According to DFT (r2SCAN), Se at the F position (Se_F) in alpha-aluminum trifluoride (space group #167) has a r_min(Se–F), charge state q = +1 of 2.13 Å, an off-center distance of the Se dopant, charge state +1 of 1.02 Å, a r_min(Se–Al), charge state q = 0 of 2.30 Å, an off-center distance of the Se dopant, charge state 0 of 0.80 Å, a r_min(Se–Al), charge state q = -1 of 2.23 Å and an off-center distance of the Se dopant, charge state -1 of 0.81 Å.